First-principles data

Formula & Symmetry & Theory & Mean distance from the Li site to its 6 nearest neighbours [Å] \\
\hline
Sn$_{3}$Li$_{2}$GeTe$_{6}$ & C2/m & DFT (r2SCAN) & 2.994 \\
PbNiLi$_{2}$O$_{4}$ & P2/m & DFT (r2SCAN) & 2.213 \\